{"compound": "CdZn3S3Se", "space_group": "R3m", "method": "PBEsol", "V/N [Å³ per atom]": 21.3}